A (1 1 0) slab of tetragonal RbAlO2 (space group I-42d) (7.9 Å thick) was studied in PBEsol, where its valence band maximum below the vacuum level equals 4.77 eV.

Within OFR2, the (11-20) surface of Hg2ZnTe3 (space group P3m1) (9.0 Å film) is found to have a valence band maximum below the vacuum level of 5.08 eV.

Within rVV10, the (100) surface of NaAuI3 (space group C2/m) (11.0 Å film) is found to have a valence band maximum below the vacuum level of 5.76 eV.

A (0 1 0) slab of monoclinic BaSn2Te3 (space group C2/c) (9.9 Å thick) was studied in LDA, where its valence band maximum below the vacuum level equals 4.19 eV.

Within r2SCAN, the (010) surface of CuBiO2 (space group C2/m) (3.6 Å film) is found to have a valence band maximum below the vacuum level of 4.85 eV.

A (1 1 0) slab of orthorhombic Al2NP (space group Pmc21) (9.0 Å thick) was studied in HSE06, where its valence band maximum below the vacuum level equals 5.81 eV.

A (11-20) slab of hexagonal FrYO2 (space group P63/mmc) (5.3 Å thick) was studied in HSE06, where its valence band maximum below the vacuum level equals 3.39 eV.

Within HISS+SOC, a (0 1 0) slab of monoclinic Al3B2P4As (space group Cm) (5.3 Å thick) is found to have a valence band maximum below the vacuum level of 5.96 eV.